Computed values

Q: What does rev-vdW-DF2//r2SCAN+rVV10 give for hexafluorobutadiene adsorbed on bare Si0.5Ge0.5(100), with buckled dimers (p(2×2)) (molecularly adsorbed at 0.82 per nm²) (remark: the same calculation in r2SCAN+rVV10 missed its lab check; one random arrangement of the alloy)?
A: The Ead (negative values indicate attraction to the surface) is -2.20 eV.

Task: estimate the rev-vdW-DF2 result for C₂H₂/CoSi(100) with mixed Co/Si termination (remark: this method missed its lab check).
Answer: adsorption energy, with more negative values meaning stronger binding -2.07 eV and formation energy referenced to gas-phase CH₄ and H₂ 2.44 eV

Q: What does HSE06-D3//r2SCAN+rVV10 give for SiH2(NEt2)2 adsorbed on β-Si3N4(0001) with 6.0 NH2 and 6.0 NH per nm² (coverage 0.67 per nm², intact) (remark: not checked against measurements)?
A: The Ead (negative values indicate attraction to the surface) is -0.78 eV.

Task: estimate the rev-vdW-DF2//r2SCAN+rVV10 result for adsorbed BCl₃ on bare amorphous InGaZnO₄ (molecularly adsorbed at 0.86 per nm²) (remark: not checked against measurements; partly dissociated, with a bond stretched by over 18%; one small patch, and a learned potential made the glass; at best metastable, as a reacted form is lower in r2SCAN+rVV10).
Answer: Ead (negative values indicate attraction to the surface) -1.98 eV

Task: estimate the RPA@PBEsol//r2SCAN+rVV10 result for SiCl₄ adsorbed on Br-terminated Si(100)-(2×1) with one Br per dimer atom (molecularly adsorbed at 0.85 per nm²) (remark: not checked against measurements).
Answer: Ead (negative values indicate attraction to the surface) -0.25 eV

Task: estimate the ωB97M-V//r2SCAN+rVV10 result for MoF6 adsorbed on hydroxylated hexagonal La2O3(0001), with 10.0 OH per nm² (coverage 0.83 per nm², intact) (remark: not checked against measurements; one of several forms of this termination; the surface is metastable, as it has a lower form; a bond of the surface opens).
Answer: Ead (negative values indicate attraction to the surface) -3.54 eV

Q: What does optB88-vdW//rev-vdW-DF2 give for CO adsorbed on O-precovered Mo(110) with 10.7 O atoms per nm² (slab area 1.12 × 10⁻¹⁴ cm² per cell) (remark: the same calculation in rev-vdW-DF2 missed its lab check on clean surfaces; the layer has a lower arrangement that the search missed)?
A: The adsorption energy, with more negative values meaning stronger binding is -1.60 eV and the E_ads − E_ads(clean surface), positive if weaker is 0.31 eV.

Q: What does ωB97M-V//r2SCAN+rVV10 give for BMe3 adsorbed on bare anatase TiO2(101) (molecularly adsorbed at 0.86 per nm²) (remark: not checked against measurements)?
A: The Ead (negative values indicate attraction to the surface) is -0.67 eV.